Q: What does HISS give for the (11-20) surface of CaZnAsH (R-3m) (6.1 Å film)?
A: The electron affinity is 2.95 eV.

Q: What does HSE give for the (001) surface of ferberite (FeWO4) (P2/c) (9.8 Å film)?
A: The electron affinity is 4.70 eV.

Q: What does HISS give for the (11-20) facet of trigonal Bi1 Cs1 Ga1 H1 (P3m1, no. 156) (thickness t = 6.8 Å)?
A: The electron affinity is 2.34 eV.

Q: What does HSE give for the (100) facet of tetragonal Cs4 O4 Rh1 (I4/m, no. 87) (thickness t = 17.2 Å) (remark: not the ground state)?
A: The electron affinity is 0.96 eV.